Calculated properties

According to HSE, Sc₈Si₅C in #82 (remark: doubtful: the cell and its end members may not have kept one structure) has a mixing enthalpy with respect to I-43d Sc₄C₃ and I-43d Sc₄Si₃ of 85.23 meV/atom.